Within DFT-r2SCAN, inverse perovskite Ca3TlN is found to have a K0 of 53 GPa.
Within DFT-r2SCAN, the (21-31) surface of rhombohedral Bi12O17(CO3) (#146) is found to have an E_surf of 0.5 J/m².
Within r2SCAN+U, tetragonal Ag2MnO3 (#92) is found to have a largest site-resolved magnetic moment of 2.84 μ_B, a saturation magnetisation μ_0M_s of 0.45 T and a magnetic energy difference ΔE = E_other − EFM (lowest-energy other order) of 5 meV per magnetic atom.
Within r2SCAN+U, the (10-14) surface of rhombohedral NiGe(BO3)2 (#148) is found to have an E_surf of 1.0 J/m².
orthorhombic TaNb2Sn (#40) was studied in DFT-r2SCAN, where its modulus of rigidity (G) equals 37 GPa and its modulus of elasticity in tension equals 105 GPa.
ScZr6N8 (Fm-3m) was studied in DFT-r2SCAN, where its lowest principal plasma energy equals 5.44 eV, its principal plasma energy ratio ħω_p,mid/ħω_p,max equals 1, its flat-surface absorptance averaged over the solar spectrum equals 47 %, its light transmittance τv of a layer of thickness 200 nm under daylight illumination equals 6 %, its plasmonic quality factor −ε1/ε2 at 555 nm equals 0.00 and its reflectance at 555 nm equals 12 %.
tetragonal Mo3Si4 (#139) was studied in DFT-PBEsol, where its mean atomic volume equals 14 Å3/atom.
orthorhombic LaAsO (#63) was studied in DFT-r2SCAN, where its K0 equals 74 GPa.